DFT results

Formula & System & Functional & Remark & Initial-state O 1s binding-energy shift (relative to its element's mean in the defect-free film) [eV] & Initial-state O 1s binding-energy shift (relative to the same atom without the defect) [eV] \\
\hline
amorphous Ga-Zn oxide (Ga:Zn = 5:1) & O atom (bonded to 2 Ga and 1 Zn; 2.50 Å from the defect) at interstitial H (charge -1; as H on metal; nearest metals Ga at 1.5 Å, Ga at 1.8 Å, Ga at 3.0 Å, Ga at 3.1 Å and Ga at 3.2 Å) & DFT (r2SCAN) & not checked against measurements; a learned potential made the glass; usually not the lowest form at this charge; without the cell's charged background, about 0.2 eV higher per unit of positive charge; with the core hole its sign may differ & 0.06 & 0.26 \\
amorphous InGaZnO4 of low density (5.53 g/cm³) & O atom (bonded to 2 In, 1 Ga and 1 Zn; 2.79 Å from the defect) at interstitial H (charge -1; as H on metal; nearest metals Zn at 1.6 Å, Zn at 2.0 Å, Zn at 2.6 Å, Ga at 3.1 Å and Ga at 3.2 Å) & DFT (r2SCAN) & not checked against measurements; a learned potential made the glass; usually not the lowest form at this charge; without the cell's charged background, about 0.2 eV higher per unit of positive charge; with the core hole its sign may differ & 0.02 & -0.49 \\
amorphous mixed oxide of indium, gallium and zinc in the atomic proportions 3:2:1 & O atom (bonded to 2 In, 1 Ga and 1 Zn; 3.20 Å from the defect) at interstitial H (charge +1; as a hydroxyl; nearest metals Ga at 2.4 Å, Zn at 2.5 Å, Ga at 3.1 Å, In at 3.2 Å and Zn at 3.7 Å) & DFT (r2SCAN) & not checked against measurements; a learned potential made the glass; without the cell's charged background, about 0.2 eV higher per unit of positive charge; with the core hole its sign may differ & 0.06 & 0.43 \\
amorphous In-Zn-O with In:Zn = 5:1 & O atom (bonded to 3 In; 2.82 Å from the defect) at an O vacancy (charge +2; the missing O was bonded to 3 In; nearest metals In at 2.0 Å, In at 2.3 Å, In at 2.7 Å, In at 3.2 Å and In at 3.3 Å) & DFT (r2SCAN) & not checked against measurements; a learned potential made the glass; without the cell's charged background, about 0.2 eV higher per unit of positive charge; with the core hole its sign may differ & 0.37 & 0.65 \\